DFT results

compound	space group	functional	density of states at the Fermi level [per eV per atom]
tetragonal PrNi2Bi2	P4/nmm	r2SCAN	0.43
orthorhombic Ca2RhP	Amm2	r2SCAN	0.29